Computed values

Compound  Case  Method  Effective coordination number around Gd  Average bond length of Gd [Å]  Effective coordination number around Hf  Average bond length of Hf [Å]  Effective coordination number around O  Average bond length of O [Å]
nonpolar Pbcn phase of HfO<sub>2</sub> with 12.5% cation-site Gd and 6.25% anion-site F substitution  unstressed, disorder represented by a single Hf<sub>28</sub>Gd<sub>4</sub>O<sub>60</sub>F<sub>4</sub> quasirandom cell  r²SCAN+rVV10  6.7  2.303  5.8  2.085  2.9  2.095
polar orthorhombic (Pca21) HfO<sub>2</sub> with Gd on 12.5% of the cation sites and compensating vacancies on 3.12% of the O sites  epitaxially strained to the (001) plane of the polar phase at +2% biaxial strain, in its own lowest-energy orientation, single Hf<sub>28</sub>Gd<sub>4</sub>O<sub>62</sub> SQS  r²SCAN+rVV10  6.8  2.332  6.4  2.130  3.3  2.144